Computed values

We ran r²SCAN on Rb2Ba2O3 (C2/m) and found that its bulk elastic modulus is 32 GPa.